Simulation summary

PW91 predicts that the aluminum arsenide(1 1 0) surface (6.1 Å film) has an ionization potential of 5.41 eV. In experiments on AlAs (F-43m), the ionisation energy is 6 eV. PBE predicts that the 15R-zinc sulfide(11-20) surface (#160) (7.7 Å film) has an ionization potential of 6.17 eV. As measured, ZnS (phase not stated) has an ionisation energy of 7.5 eV (photothreshold). PBEsol gives the Ga4InPSb4(0 1 0) surface (#8) (8.6 Å film) an ionization potential of 4.67 eV. PBE predicts that the 4H-silicon carbide(10-10) surface (10.7 Å film, hydrogen-capped) has an ionization potential of 4.98 eV. r²SCAN predicts that the HgP4(0 1 0) surface (#14) (13.0 Å film) has an ionization potential of 5.07 eV. PBEsol predicts that the (11-20) surface of delafossite LaCuO2 (R-3m) (5.7 Å film) has an ionization potential of 3.31 eV. MS2 gives a free-standing 2D crystal of ordered CdI1.5Cl0.5 (#166) (2 layers) an ionization potential of 6.53 eV. PBEsol predicts that the BInP2(11-20) surface (#160) (5.4 Å film) has an ionization potential of 4.31 eV.